DFT results

Task: estimate the r2SCAN+rVV10 result for Sc5Sb4S in I4/mmm.
Answer: atomic volume 23.7 Å3/atom

Task: estimate the r2SCAN meta-GGA result for ScNbSi in P4/nmm.
Answer: atomic volume 18.6 Å3/atom